First-principles data

* tetragonal Pt₂HfSc₂ in P4/mbm: r²SCAN Hf quadrupolar coupling magnitude 1888 MHz, Hf NQR frequency ν_NQR (highest line) 405 MHz, principal EFG component Vzz at the Pt site -16.7 ×10²¹ V/m², (Vxx − Vyy)/Vzz at the Pt site 0.35
* monoclinic OsK₂Br₆ in C2/m: r²SCAN+rVV10 Os quadrupolar coupling magnitude 722 MHz, Os NQR frequency ν_NQR (highest line) 361 MHz
* Sr2Pd3AuZn4 in P-4m2: r²SCAN Au quadrupolar coupling magnitude 286 MHz, Au NQR frequency ν_NQR (highest line) 143 MHz
* trigonal IrFeMgO₆ in P3̄1c: r²SCAN+U Mg quadrupolar coupling magnitude 0.335 MHz, Mg NQR frequency ν_NQR (highest line) 0.100 MHz, principal EFG component Vzz at the Fe site 0.18 ×10²¹ V/m²
* monoclinic GaAu₂Ag₆ in C2/m: r²SCAN Ga quadrupolar coupling magnitude 16.5 MHz, Ga NQR frequency ν_NQR (highest line) 9.50 MHz
* Ba2Rh3IrGe4 in P-4m2: r²SCAN Ir quadrupolar coupling magnitude 204 MHz, Ir NQR frequency ν_NQR (highest line) 102 MHz
* orthorhombic SnAuNi₂ in Pmmn: r²SCAN Au quadrupolar coupling magnitude 20.6 MHz, Au NQR frequency ν_NQR (highest line) 10.5 MHz
* tetragonal PdIrSrGe₂ in I4̄m2: r²SCAN Ir quadrupolar coupling magnitude 208 MHz, Ir NQR frequency ν_NQR (highest line) 104 MHz
* tetragonal Au₂MgSb in P4/mmm: r²SCAN Au quadrupolar coupling magnitude 288 MHz, Au NQR frequency ν_NQR (highest line) 144 MHz
* monoclinic Mn₃CoMgO₈ in Cm: r²SCAN+U Co quadrupolar coupling magnitude 110 MHz, Co NQR frequency ν_NQR (highest line) 21.3 MHz
* tetragonal AlHfIr₂ in P4/mmm: r²SCAN Hf quadrupolar coupling magnitude 976 MHz, Hf NQR frequency ν_NQR (highest line) 209 MHz
* SrLaAu2 in P4/mmm: r²SCAN La quadrupolar coupling magnitude 2.31 MHz, La NQR frequency ν_NQR (highest line) 0.494 MHz, principal EFG component Vzz at the Au site -4.88 ×10²¹ V/m², (Vxx − Vyy)/Vzz at the Au site 0.00, Au quadrupolar coupling magnitude 64.5 MHz, Au NQR frequency ν_NQR (highest line) 32.3 MHz
* tetragonal Pt₃IrMg₄ in P4/mmm: r²SCAN Ir quadrupolar coupling magnitude 26.9 MHz, Ir NQR frequency ν_NQR (highest line) 13.4 MHz
* hexagonal AuPtSr₂P₂ in P6̄m2: r²SCAN Au quadrupolar coupling magnitude 656 MHz, Au NQR frequency ν_NQR (highest line) 328 MHz
* tetragonal Ir₄Rh₄Fe in I4/mmm: r²SCAN Ir quadrupolar coupling magnitude 88.8 MHz, Ir NQR frequency ν_NQR (highest line) 45.0 MHz
* MgHg2CdS4 in I-42m: r²SCAN+rVV10 Hg quadrupolar coupling magnitude 17.0 MHz, Hg NQR frequency ν_NQR (highest line) 8.49 MHz
* rhombohedral AuCsCl₂ in R3̄m: r²SCAN+rVV10 Au quadrupolar coupling magnitude 545 MHz, Au NQR frequency ν_NQR (highest line) 272 MHz
* orthorhombic Zn₈Au₂Hf in Immm: r²SCAN Au quadrupolar coupling magnitude 173 MHz, Au NQR frequency ν_NQR (highest line) 86.6 MHz
* orthorhombic IrRh₂Mo in Ama2: r²SCAN Ir quadrupolar coupling magnitude 108 MHz, Ir NQR frequency ν_NQR (highest line) 55.0 MHz
* tetragonal RhHfSc₂ in P4/mmm: r²SCAN Hf quadrupolar coupling magnitude 1085 MHz, Hf NQR frequency ν_NQR (highest line) 232 MHz, principal EFG component Vzz at the Rh site 2.27 ×10²¹ V/m², (Vxx − Vyy)/Vzz at the Rh site 0.00
* tetragonal Zn₃AuBa₂Ge₄ in P4̄m2: r²SCAN Au quadrupolar coupling magnitude 59.5 MHz, Au NQR frequency ν_NQR (highest line) 29.8 MHz
* orthorhombic Mg₂Ca₃Ba₂ in Cmmm: r²SCAN Mg quadrupolar coupling magnitude 0.495 MHz, Mg NQR frequency ν_NQR (highest line) 0.144 MHz
* monoclinic AuNiCa₄ in C2/c: r²SCAN Au quadrupolar coupling magnitude 92.9 MHz, Au NQR frequency ν_NQR (highest line) 47.1 MHz
* tetragonal ZnPdIrHf in I4̄m2: r²SCAN Ir quadrupolar coupling magnitude 72.5 MHz, Ir NQR frequency ν_NQR (highest line) 36.3 MHz